Simulation summary

1. SnZnCu2S4 (Pmn21): the study of doping limits (r2SCAN, against HSE06's band edges) EC − EF at the n-type doping limit 0.45 eV, p-type pinning level E_pin − E_VBM 0.17 eV
2. Ti3AlB4 (P-6m2): r2SCAN+rVV10 ΔHf -0.95 eV per atom
3. AlCdAgTe3 (I-42d): r2SCAN+rVV10 net magnetic moment μ 0.00 μB per atom
4. Dy6MoO12 (R-3): r2SCAN static dielectric constant for point-charge screening 26.0